{"compound": "Zr2ScN3", "space_group": "Immm", "method": "r2SCAN", "theoretical energy gap [eV]": 0.0}
{"compound": "Li2ThAs2", "space_group": "P-3m1", "method": "TASK", "theoretical TASK band gap indirectness (E_dir − Eg) [eV]": 0.24}
{"compound": "CaB2C4", "space_group": "Ama2", "method": "r2SCAN", "net magnetic moment μ [Bohr magnetons per atom]": 0.0}
{"compound": "ZrTi3N3", "space_group": "Cm", "system": "spin-orbit: if heavy", "method": "anisotropic Eliashberg theory in r2SCAN", "anisotropic Eliashberg Tc (r2SCAN, with any spin-orbit correction) [K]": 1.8}
{"compound": "Ta3C2P", "space_group": "R3m", "method": "r2SCAN", "formation energy per atom [eV per atom]": -0.8}
{"compound": "TiMgScB6", "space_group": "P6/mmm", "method": "r2SCAN with the coupling to phonons", "electronic heat capacity coefficient γel (r2SCAN functional) [mJ/(mol K²)]": 6.00}
{"compound": "Ga4Si2As2TeSe3", "space_group": "P3m1", "method": "vdW-DF3-opt2", "calculated density [g/cm³]": 4.72}
{"compound": "Pd4Ir4Ge", "space_group": "I4/mmm", "method": "r2SCAN", "theoretical energy gap [eV]": 0.0}